Simulation summary

hafnium silicate (110)/ruthenium aluminide (100) interface
functional: r2SCAN+rVV10
remark: an idealized interface; this method failed its lab check
inverse interface capacitance with relaxed ions: 0.4 m²/F
added equivalent oxide thickness with relaxed ions: 0.2 Å

Pnma YScO3(100) on Im-3m W(110)
functional: r2SCAN+rVV10
remark: carriers leaked into the film; an idealized interface; this method failed its lab check
inverse interface capacitance with relaxed ions: -0.6 m²/F
added equivalent oxide thickness with relaxed ions: -0.2 Å

I41/amd HfSiO4(101) on monolayer WS2
functional: r2SCAN+rVV10
remark: an idealized interface; this method failed its lab check
inverse interface capacitance with relaxed ions: 5.6 m²/F
added equivalent oxide thickness with relaxed ions: 1.9 Å

yttrium oxyfluoride (0001)/platinum(100) interface
functional: r2SCAN+rVV10
remark: an idealized interface; this method failed its lab check
inverse interface capacitance with relaxed ions: 0.8 m²/F
added equivalent oxide thickness with relaxed ions: 0.3 Å

magnesium aluminate (110)/nickel monoaluminide (110) interface
functional: r2SCAN+rVV10
remark: an idealized interface; this method failed its lab check
inverse interface capacitance with relaxed ions: 1.2 m²/F
added equivalent oxide thickness with relaxed ions: 0.4 Å

calcium fluoride (111)/dimolybdenum nitride (101) interface
functional: r2SCAN+rVV10
remark: an idealized interface; this method failed its lab check
inverse interface capacitance with relaxed ions: -1.3 m²/F
added equivalent oxide thickness with relaxed ions: -0.5 Å

P42/nmc HfO2(001), distorted by relaxation, on Im-3m W(100)
functional: r2SCAN+rVV10
remark: an idealized interface; this method failed its lab check
inverse interface capacitance with relaxed ions: 0.2 m²/F
added equivalent oxide thickness with relaxed ions: 0.1 Å

orthorhombic strontium zirconate (010)/copper(100) interface
functional: r2SCAN+rVV10
remark: it rests on a soft mode; an idealized interface; this method failed its lab check
inverse interface capacitance with relaxed ions: 0.6 m²/F
added equivalent oxide thickness with relaxed ions: 0.2 Å